DFT results

| Formula | Case | Theory | Remark | Stretching force constant between Fe and O (the nearest O) [eV/Å²] | Stretching force constant between Fe and O (the 2nd to 3rd nearest O) [eV/Å²] | Stretching force constant between Fe and O (the 4th to 5th nearest O) [eV/Å²] | Stretching force constant between Fe and Zn (the nearest Zn) [eV/Å²] | Stretching force constant between Fe and Zn (the 2nd to 3rd nearest Zn) [eV/Å²] |
|---|---|---|---|---|---|---|---|---|
| zincite (ZnO) | Fe interstitial, charge +2, 4 unpaired electrons | GGA-PBEsol | sensitive to a small gap between the defect's levels | 12.8 | 0.8 | 1.1 | 5.5 | 3.7 |